Sr2MgPtO6 in R-3, no. 148
functional: r2SCAN
nearest neighbours (Pt–O): 1.94 Å
nearest neighbours (Mg–O): 2.03 Å
nearest neighbours (Sr–O): 2.57 Å

ZrNCl in R-3m
functional: r²SCAN+rVV10
nearest neighbours (Zr–N): 2.13 Å
nearest neighbours (Zr–Cl): 2.75 Å